We ran r²SCAN on BaPb9W10O40 (I-4) and found that its rigidity modulus is 26 GPa and its elastic modulus (E) is 69 GPa. We ran r2SCAN+rVV10 on Al3SbTe3 (C2221) and found that its rigidity modulus is 22 GPa and its elastic modulus (E) is 55 GPa.